| Formula | Case | Method | Remark | Initial-state Zn 1s binding-energy shift (relative to its element's mean in the defect-free film) [eV] | Initial-state Zn 1s binding-energy shift (relative to the same atom without the defect) [eV] |
|---|---|---|---|---|---|
| amorphous InGaZnO4 of low density (4.75 g/cm³) | Zn atom (bonded to 3 O; 3.68 Å from the defect) at interstitial H (charge +1; as a hydroxyl; nearest metals Zn at 2.5 Å, Ga at 2.6 Å, Zn at 2.6 Å, In at 2.6 Å and In at 2.8 Å) | DFT (r2SCAN) | not checked against measurements; a learned potential made the glass; without the cell's charged background, about 0.2 eV higher per unit of positive charge; with the core hole its sign may differ | 0.36 | -0.17 |
| amorphous oxide of In and Zn in the atomic ratio 1:3 | Zn atom (neighbours O at 1.97, 1.97, 2.00 and 2.04 Å; nearest metal Zn at 2.87 Å; 3.69 Å from the defect) at an O vacancy (charge +2; the missing O was bonded to 3 In and 1 Zn; nearest metals In at 2.0 Å, In at 2.2 Å, In at 2.6 Å, Zn at 2.8 Å and Zn at 2.9 Å) | DFT (r2SCAN) | not checked against measurements; a learned potential made the glass; includes a lasting rearrangement of the glass; without the cell's charged background, about 0.2 eV higher per unit of positive charge; with the core hole its sign may differ | 0.28 | 0.44 |